First-principles data

At the MACE-MPA-0 (machine-learned potential) level, tetragonal BaTi₂HfO₆ (P4/mmm) shows a lowest optical phonon frequency at Γ (imaginary shown as negative) of -168.5 cm^-1.
According to PET-OMAD-S (machine-learned potential), cubic calcium titanium oxide (Pm3̄m) has a lowest optical phonon frequency at Γ (imaginary shown as negative) of -131.0 cm^-1.
At the MACE-MPA-0 (machine-learned potential) level, tetragonal La₂MnAlO₆ (P4/mmm) shows a lowest optical phonon frequency at Γ (imaginary shown as negative) of 49.20 cm^-1.
At the Tersoff (force field) level, orthorhombic GeSi₁₁ (Pmm2) (uniaxial strain ∥ [010]: +3%) shows a lowest optical phonon frequency at Γ (imaginary shown as negative) of 99.11 cm^-1.
According to GGA-PBE, tetragonal NiRu (P4/mmm) has a lowest optical phonon frequency at Γ (imaginary shown as negative) of 177.2 cm^-1.
At the PET-OMat-S (machine-learned potential) level, NiAs-type molybdenum mononitride (P6₃/mmc) (at 10 gigapascals) shows a lowest optical phonon frequency at Γ (imaginary shown as negative) of 164.9 cm^-1.
According to GGA-PBE, cubic CdIn₂ (Fm3̄m) has a lowest optical phonon frequency at Γ (imaginary shown as negative) of 79.32 cm^-1.
At the PET-OMat-S (machine-learned potential) level, orthorhombic ordered GaP₀.₂₅As₀.₇₅ (Amm2) shows a lowest optical phonon frequency at Γ (imaginary shown as negative) of 56.52 cm^-1.
At the PET-OMat-S (machine-learned potential) level, rhombohedral Sr₃VMnO₈ (R3m) shows a lowest optical phonon frequency at Γ (imaginary shown as negative) of -79.63 cm^-1.
According to GGA-PBE, AlGaP2 (R3m) has a lowest optical phonon frequency at Γ (imaginary shown as negative) of 93.75 cm^-1.
At the CHGNet 0.3.0 (machine-learned potential) level, C15 CaAl2 (Fd-3m) (at 0.5 GPa) shows a lowest optical phonon frequency at Γ (imaginary shown as negative) of 107.2 cm^-1.
At the PET-MAD-S 1.6 (machine-learned potential) level, trigonal As₃GaN₄ (P3m1) shows a lowest optical phonon frequency at Γ (imaginary shown as negative) of -34.80 cm^-1.